{"compound": "Al2NAs", "space_group": "Pmn2_1, no. 31", "method": "DFT-LDA", "a-axis lattice constant [angstrom]": 3.445, "lattice parameter b [angstrom]": 7.371, "c-axis lattice parameter [angstrom]": 4.722, "theoretical density [g/cm3]": 3.958, "mean nearest-neighbour (NN) spacing [angstrom]": 2.022, "shortest Al–neighbor distance in the first coordination shell [angstrom]": 1.901}
{"compound": "Zr3TiFe8", "space_group": "R3m, no. 160", "method": "GGA-PBE", "a-axis lattice constant [angstrom]": 4.924, "c-axis lattice parameter [angstrom]": 24.14}
{"compound": "TiW2NbO8", "space_group": "P2/m", "method": "GGA-PBEsol", "a-axis lattice constant [angstrom]": 4.868, "lattice parameter b [angstrom]": 2.799, "c-axis lattice parameter [angstrom]": 9.731, "theoretical density [g/cm3]": 7.971, "mean nearest-neighbour (NN) spacing [angstrom]": 1.974, "β angle of the conventional unit cell [deg]": 91.20}
{"compound": "HfZr2Ni3Al3", "space_group": "Amm2, no. 38", "system": "+0.75% biaxial strain in the (001) plane", "method": "GGA-PBEsol", "a-axis lattice constant [angstrom]": 3.466, "lattice parameter b [angstrom]": 11.90, "c-axis lattice parameter [angstrom]": 6.804, "theoretical density [g/cm3]": 7.315, "mean nearest-neighbour (NN) spacing [angstrom]": 2.553, "shortest Al–neighbor distance in the first coordination shell [angstrom]": 2.429}
{"compound": "ZrTa6C7", "space_group": "R-3m, no. 166", "system": "+2% uniaxial strain along [0001]", "method": "GGA-PBEsol", "a-axis lattice constant [angstrom]": 3.144, "c-axis lattice parameter [angstrom]": 55.30, "theoretical density [g/cm3]": 13.27, "mean nearest-neighbour (NN) spacing [angstrom]": 2.233, "shortest C–neighbor distance in the first coordination shell [angstrom]": 2.217, "maximum distance from C to its first-shell neighbors [angstrom]": 2.315}
{"compound": "zinc-blende CdSe", "space_group": "F-43m", "system": "-0.75% biaxial strain in the (111) plane", "method": "GGA-PBEsol", "a-axis lattice constant [angstrom]": 6.074, "theoretical density [g/cm3]": 5.674, "mean nearest-neighbour (NN) spacing [angstrom]": 2.629, "shortest Cd–neighbor distance in the first coordination shell [angstrom]": 2.629, "maximum distance from Cd to its first-shell neighbors [angstrom]": 2.633, "lattice strain perpendicular to the (111) planes [%]": 0.691, "experiment": "unstrained CdSe (sphalerite, F-43m): a = 6.05 Å (298 K); unstrained CdSe (zincblende, F-43m): density 5.74 g/cm³ (300 K)"}
{"compound": "rutile-type WO2", "method": "GGA-PBEsol", "a-axis lattice constant [angstrom]": 4.966, "c-axis lattice parameter [angstrom]": 2.677, "theoretical density [g/cm3]": 10.86, "mean nearest-neighbour (NN) spacing [angstrom]": 1.969, "experiment": "WO2 (monoclinic, P21/c): density 10.8 g/cm³ (298 K)"}
{"compound": "ScAlN2", "space_group": "P4/mmm, no. 123", "system": "+1.6% biaxial strain in the (110) plane", "method": "GGA-PBEsol", "a-axis lattice constant [angstrom]": 3.047, "c-axis lattice parameter [angstrom]": 4.384, "theoretical density [g/cm3]": 4.079, "mean nearest-neighbour (NN) spacing [angstrom]": 2.127, "shortest Sc–neighbor distance in the first coordination shell [angstrom]": 2.127, "maximum distance from Sc to its first-shell neighbors [angstrom]": 2.192}
{"compound": "Sr3Ti2ZrO9", "space_group": "P4/mmm, no. 123", "system": "at 4 GPa", "method": "GGA-PBE", "a-axis lattice constant [angstrom]": 4.004, "c-axis lattice parameter [angstrom]": 11.92, "theoretical density [g/cm3]": 5.161, "mean nearest-neighbour (NN) spacing [angstrom]": 2.127, "shortest Ti–neighbor distance in the first coordination shell [angstrom]": 1.915, "maximum distance from Ti to its first-shell neighbors [angstrom]": 2.002}
{"compound": "InGaZnO4", "space_group": "R3m, no. 160", "method": "GGA-PBE", "a-axis lattice constant [angstrom]": 3.361, "c-axis lattice parameter [angstrom]": 26.15, "theoretical density [g/cm3]": 6.114, "mean nearest-neighbour (NN) spacing [angstrom]": 2.012, "shortest Zn–neighbor distance in the first coordination shell [angstrom]": 2.001, "maximum distance from Zn to its first-shell neighbors [angstrom]": 2.024, "experiment": "InGaZnO4 (R-3m): density 6.1 g/cm³ (single crystal, epitaxial film, X-ray reflectivity)"}
{"compound": "Ba2Mg17Co4", "space_group": "I-42m, no. 121", "method": "GGA-PBE", "a-axis lattice constant [angstrom]": 9.967, "c-axis lattice parameter [angstrom]": 9.987}
{"compound": "Bi2Sb4Se3Te6", "system": "nanosheet", "method": "GGA-PBE", "a-axis lattice constant [angstrom]": 4.256, "lattice parameter b [angstrom]": 22.16, "mean nearest-neighbour (NN) spacing [angstrom]": 3.005, "z_max − z_min of the atomic positions [angstrom]": 7.235, "shortest Se–neighbor distance in the first coordination shell [angstrom]": 3.044, "maximum distance from Se to its first-shell neighbors [angstrom]": 3.090}